First-principles data

According to r2SCAN+rVV10, Zn4In3Al3Sb2N12 (#1) has a formation enthalpy of -0.45 eV per atom.

At the r2SCAN level, CaAl3 (#166) shows a formation enthalpy of -0.26 eV per atom.

According to r2SCAN, Y3CoRuAu4Si6 (#119) has a formation enthalpy of -0.67 eV per atom.

At the r2SCAN+rVV10 level, NiIrGe2 (#11) shows a formation enthalpy of -0.33 eV per atom.

According to r2SCAN0, AuAl7F24 (#87) has a formation enthalpy of -3.55 eV per atom.

According to r2SCAN, TaAsO4 (#82) has a formation enthalpy of -2.31 eV per atom.

At the r2SCAN+rVV10 level, Sr4Th8Sn3Bi4Sb5 (P3m1) shows a formation enthalpy of -1.00 eV per atom.

At the r2SCAN level, KZr3O2N2 (#166) shows a formation enthalpy of -2.32 eV per atom.